Within r²SCAN+U, the (001) surface of CuNOF4 (Cc) (remark: may be polar) is found to have a surface formation energy of 0.56 J/m².

Within r²SCAN, the (3 1 1) face of C₂Fe₄Mn₃Si₂V₃ (F4̄3m) is found to have a surface formation energy of 2.46 J/m².

Within r²SCAN+rVV10, the (211) surface of ZrNbFe4 (F-43m) is found to have a surface formation energy of 2.86 J/m².

The (213̄1) face of AlCo₃NiSi₃ (R3) (non-spin-polarized) was studied in r²SCAN, where its surface formation energy equals 2.33 J/m².

Within r²SCAN, the (101̄1) face of La₂Pd₁₇ (R3̄m) is found to have a surface formation energy of 1.44 J/m².

The (011̄8) face of BaIn₂Pb₂Sb₂ (R3̄m) was studied in r²SCAN, where its surface formation energy equals 0.37 J/m².

Within GGA-PBEsol, the (1 1 0) face of GaH₂Nb₁₀Sn₇V₁₄ (Cmmm) is found to have a surface formation energy of 2.01 J/m².

Within r²SCAN, the (1 1 1) face of KNa₂P (Fm3̄m) (remark: may be polar) is found to have a surface formation energy of 0.49 J/m².

Within r²SCAN, the (001) surface of TiW7 (P4/mmm) is found to have a surface formation energy of 4.02 J/m².

The (1 0 1) face of As₈Cl₇Cs₉Mg (P4̄2m) was studied in r²SCAN+rVV10 (remark: perhaps lowered by a distortion), where its surface formation energy equals 0.23 J/m².

The (011̄6) face of GdLa₂O₄ (P3̄m1) was studied in r²SCAN, where its surface formation energy equals 0.80 J/m².

Within r²SCAN, the (112̄0) face of Mn₃NiSc₂ (R3̄m) is found to have a surface formation energy of 1.73 J/m².

The (2 1 3) face of AlLiSe₄Ti (I4̄) was studied in r²SCAN, where its surface formation energy equals 0.48 J/m².

The (001) surface of FeF3 (P21/m) was studied in r²SCAN+U, where its surface formation energy equals 0.51 J/m².

Within r²SCAN, the (111) surface of Ca2AlOsO6 (P21/c) (remark: may be polar) is found to have a surface formation energy of 1.70 J/m².

The (0 1 1) face of GeH₆N₂S₆Zn (I2₁2₁2₁) was studied in r²SCAN (remark: perhaps lowered by a distortion), where its surface formation energy equals 0.25 J/m².

Within r²SCAN+rVV10, the (1 0 2) face of SSe₂Ti (P2₁/m) is found to have a surface formation energy of 0.27 J/m².

The (1 1 1̄) face of Al₉Fe₂ (P2₁/c) was studied in r²SCAN, where its surface formation energy equals 1.36 J/m².

The (0 1 0) face of Be₃P₄Zn₃ (Pm) was studied in r²SCAN, where its surface formation energy equals 0.66 J/m².

Within r²SCAN, the (1 0 1) face of CoLu (I4₁/amd) is found to have a surface formation energy of 1.63 J/m².

Within r²SCAN, the (2 1 0) face of perovskite CaCoH₃ is found to have a surface formation energy of 1.32 J/m².

The (4 1 1) face of brownmillerite Al₂Ca₂O₅ was studied in r²SCAN (remark: may be polar), where its surface formation energy equals 1.66 J/m².

Within r²SCAN, the (1 1 8) face of CoPd₅S₂Zn (I4̄m2) is found to have a surface formation energy of 1.05 J/m².

Within GGA-PBEsol, the (3 1 0) face of GaMn₄V₃ (Im3̄m) is found to have a surface formation energy of 3.19 J/m².